First-principles data

With r2SCAN meta-GGA, we obtain for Ti₃Co₅B₂ [P4/mbm] a NN Co–B separation of 2.05 angstrom, a NN Ti–B separation of 2.47 angstrom and a NN Ti–Co separation of 2.47 angstrom.

With r2SCAN meta-GGA, we obtain for Pd₁₄AgAl [Amm2] a NN Pd–Al separation of 2.72 angstrom, a dNN(Pd–Pd) of 2.73 angstrom and a NN Pd–Ag separation of 2.74 angstrom.

With r2SCAN meta-GGA, we obtain for Pt5PbSi [P4/mmm] a NN Pt–Si separation of 2.45 angstrom and a NN Pt–Pb separation of 2.82 angstrom.

Calculations on Tl₄MoF₇ [C2/m] with r2SCAN+U yield a NN Mo–F separation of 2.05 angstrom and a NN Tl–F separation of 2.38 angstrom.

Calculations on EuZn₂PN₄ [I4̄2m] with r2SCAN meta-GGA yield a NN P–N separation of 1.65 angstrom, a NN Zn–N separation of 2.05 angstrom and a NN Eu–N separation of 2.44 angstrom.

Calculations on ScNb₂Ru₅B₂ [Cmmm] with r2SCAN meta-GGA yield a NN Ru–B separation of 2.19 angstrom, a NN Nb–Ru separation of 2.63 angstrom, a NN Sc–B separation of 2.68 angstrom and a NN Nb–B separation of 2.72 angstrom.

With r2SCAN+rVV10, we obtain for Rb6HCl5 [C2/m] a NN Rb–H separation of 3.13 angstrom and a NN Rb–Cl separation of 3.23 angstrom.

With r2SCAN+rVV10, we obtain for BaMgAs2 [Fmm2] a dNN(As–As) of 2.47 angstrom, a NN Mg–As separation of 2.66 angstrom and a NN Ba–As separation of 3.33 angstrom.

Calculations on Na₂Pd₂NpS₄ [C2/m] with r2SCAN meta-GGA yield a NN Pd–S separation of 2.35 angstrom, a NN Np–S separation of 2.68 angstrom and a NN Na–S separation of 3.00 angstrom.

Calculations on C₁₇H₁₇NO₃ [P2₁/m] with r2SCAN+rVV10 yield a NN C–H separation of 1.08 angstrom, a NN O–N separation of 1.23 angstrom, a NN C–O separation of 1.36 angstrom and a dNN(C–C) of 1.38 angstrom.

With r2SCAN+rVV10, we obtain for La8GeSb3Te4 [R-3m] a NN La–Ge separation of 3.10 angstrom, a NN La–Sb separation of 3.20 angstrom and a NN La–Te separation of 3.27 angstrom.

Calculations on Ac₄RhPtBr₂ [P2/m] with r2SCAN+rVV10 yield a NN Ac–Rh separation of 2.96 angstrom, a NN Ac–Pt separation of 3.00 angstrom and a NN Ac–Br separation of 3.51 angstrom.

With r2SCAN meta-GGA, we obtain for LiMg₂AtO₆ [R3] a NN At–O separation of 1.99 angstrom, a NN Li–O separation of 2.02 angstrom and a NN Mg–O separation of 2.04 angstrom.

Calculations on HoMoO4Br [P-1] with r2SCAN meta-GGA yield a NN Mo–O separation of 1.74 angstrom, a NN Ho–O separation of 2.24 angstrom and a NN Ho–Br separation of 2.88 angstrom.

With r2SCAN meta-GGA, we obtain for SrEuGe2N4 [I-4] a NN Ge–N separation of 1.87 angstrom, a NN Eu–N separation of 2.57 angstrom and a NN Sr–N separation of 2.58 angstrom.

With r2SCAN meta-GGA, we obtain for V₃AuN [Cmmm] a NN V–N separation of 1.97 angstrom and a NN V–Au separation of 2.79 angstrom.

With r2SCAN meta-GGA, we obtain for Mg₃(SO₄)₂(OH)₂ [P4₃2₁2] a NN H–O separation of 0.97 angstrom, a NN S–O separation of 1.46 angstrom and a NN Mg–O separation of 2.02 angstrom.

With r2SCAN meta-GGA, we obtain for Ti₂Fe [Cmcm] a NN Ti–Fe separation of 2.48 angstrom.

With r2SCAN+rVV10, we obtain for C₁₈H₃₂CuN₂O₁₆ [P1̄] a NN Cu–O separation of 1.95 angstrom.

With r2SCAN+rVV10, we obtain for NaTcBr₅ [C2/c] a NN Tc–Br separation of 2.48 angstrom and a NN Na–Br separation of 2.91 angstrom.

Calculations on AgNI [P21/c] with r2SCAN+rVV10 yield a dNN(N–N) of 1.09 angstrom and a NN Ag–I separation of 2.79 angstrom.

With r2SCAN meta-GGA, we obtain for K₆RuF₁₂ [R3̄] a NN Ru–F separation of 1.87 angstrom and a NN K–F separation of 2.51 angstrom.

With r2SCAN meta-GGA, we obtain for TiNb₂Mo₃ [Cmmm] a NN Nb–Mo separation of 2.75 angstrom and a NN Ti–Mo separation of 2.77 angstrom.

With r2SCAN meta-GGA, we obtain for La2MnFe2 [C2/m] a dNN(Fe–Fe) of 2.44 angstrom, a NN Mn–Fe separation of 2.62 angstrom and a NN La–Fe separation of 2.97 angstrom.